| Compound | Symmetry | System | observed | Theory | Remark | Surface energy γ [J/m²] |
|---|---|---|---|---|---|---|
| BiGaO3 | Pnma | (001) surface, 10.8 Å film | - | SevenNet-0 (machine-learned potential) | doubtful: the cells may differ in a second way, such as a distortion that only some of them made, so their differences needn't come from the stated change | 0.4 |
| fcc Pt | - | (311) slab, film 4.7 angstroms in thickness | Pt (Fm-3m): mean surface energy = 2.28 J/m² (at the melting point) | PBEsol | - | 2.1 |
| Co5BSi2 | I4/mcm | (101) surface, 3.8 Å film | - | r2SCAN | - | 2.1 |
| Co2Ag2Cu | C2/m | (001) surface, 16.6 Å film | - | PBEsol | - | 1.5 |
| trigonal LiLuTe2 | P-3m1 | (11-20) slab, film 8.4 angstroms in thickness | - | PBEsol | - | 0.6 |
| monoclinic Y4CoAg | C2/c | (010) slab, film 12.1 angstroms in thickness | - | HSE06 | doubtful: it includes the strain energy of another functional's geometry | 0.8 |
| trigonal Ca3STe2 | P-3m1 | (11-20) slab, film 4.3 angstroms in thickness | - | r2SCAN | - | 0.6 |
| orthorhombic LaCoGe2 | Cmcm | (001) slab, film 8.4 angstroms in thickness | - | r2SCAN | - | 1.2 |
| cubic HfPtCuIn | F-43m | (110) slab, film 4.6 angstroms in thickness | - | PBEsol | - | 1.5 |
| BaAuIn2Ge | I4mm | (100) surface, 9.3 Å film | - | HSE06 | doubtful: it includes the strain energy of another functional's geometry | 0.7 |
| tetragonal BaScSi | P4/nmm | (100) slab, film 7.2 angstroms in thickness | - | WC | doubtful: it includes the strain energy of another functional's geometry | 0.9 |
| tetragonal Ti3Ni2 | P4/mmm | (110) slab, film 6.3 angstroms in thickness | - | PBEsol | - | 2.0 |
| triclinic BaAs2Te2Se6 | P-1 | (110) slab, film 8.6 angstroms in thickness | - | PET-OMat-S (machine-learned potential) | - | 0.1 |
| monoclinic Hf2CoAu | P21/m | (010) slab, film 4.2 angstroms in thickness | - | SevenNet-l3i5 (machine-learned potential) | - | 1.4 |
| hexagonal Sc2Se | P63/mmc | (10-11) slab, film 8.9 angstroms in thickness | - | LDA | doubtful: it includes the strain energy of another functional's geometry | 1.1 |
| orthorhombic Rb2KOCl | Cmcm | (100) slab, film 4.1 angstroms in thickness | - | r2SCAN+D4 | - | 0.2 |
| V2MoB4 | Immm | (100) surface, 4.5 Å film | - | HSE12s | doubtful: it includes the strain energy of another functional's geometry | 3.8 |
| tetragonal V5Cr4 | I4/mmm | (100) slab, film 8.7 angstroms in thickness | - | PBEsol | - | 3.8 |
| ZrTi2Nb6 | C2/m | (100) surface, 9.6 Å film | - | r2SCAN+SOC | - | 2.5 |
| hexagonal BaPdO3 | P63mc | (10-10) slab, film 19.6 angstroms in thickness | - | HISS | doubtful: it includes the strain energy of another functional's geometry | 0.5 |
| orthorhombic Cr2B | Fddd | (010) slab, film 7.3 angstroms in thickness | - | r2SCAN | - | 3.8 |
| tetragonal MgY2Ag | P4/mmm | (110) slab, film 10.4 angstroms in thickness | - | PBEsol | - | 1.1 |
| tetragonal Au8Sn | I4/mmm | (001) slab, film 6.1 angstroms in thickness | - | PBEsol | - | 1.0 |
| orthorhombic Co4PdNi | Amm2 | (110) slab, film 6.4 angstroms in thickness | - | PBEsol | - | 2.6 |